PbSiH2F8 [C2/m] was studied in r2SCAN+rVV10, where its calculated least direct gap equals 5.47 eV and its calculated band gap with spin-orbit coupling equals 4.83 eV.
Within r²SCAN, RuRh6Pt [P4/mmm] is found to have a states at the Fermi level per eV per atom of its element (Ru 4d) of 1.17, a states at the Fermi level per eV per atom of its element (Rh 4d) of 1.11 and a states at the Fermi level per eV per atom of its element (Pt 5d) of 0.90.
Within r²SCAN, Cd5(BO3)3Cl [Cm] is found to have an elastic constant (C46) of 4.8 GPa.
Within r2SCAN+rVV10, CdInBr2F [P2_1/m] is found to have a mean Bader basin volume (Cd) of 16.4 Å³, a mean Bader basin volume (In) of 32.6 Å³, a mean Bader basin volume (Br) of 35.4 Å³ and a mean Bader basin volume (F) of 14.2 Å³.
Within r2SCAN+rVV10, TiS3 [P21/m] is found to have a hole density of states mass of 1.6 m_e, an effective density of valence states at 300 K of 5e+19 per cm³ and a distance to the next valence band of 0.10 eV.
Within r²SCAN, Ir2Te3 [Pbcn] is found to have a states at the Fermi level per eV per atom of its element (Ir 5d) of 0.085, a states at the Fermi level per eV per atom of its element (Te 5s) of 0.012 and a states at the Fermi level per eV per atom of its element (Te 5p) of 0.037.
Within r²SCAN, NpB6 [Pm-3m] is found to have a reflectance (450 nm) of 30 %, a reflectance (550 nm) of 41 %, a reflectance (633 nm) of 45 % and a reflectance (650 nm) of 46 %.
Within r2SCAN+rVV10, FrCeS2 [P6_3/mmc] is found to have an electron density of states mass of 0.96 m_e, an effective density of conduction states at 300 K of 2.4e+19 per cm³, a distance to the next conduction band of its spin of 0.13 eV, a distance to the conduction bottom of the other spin of 0.13 eV, a hole mass of 38 m_e and a hole density of states mass of 20 m_e.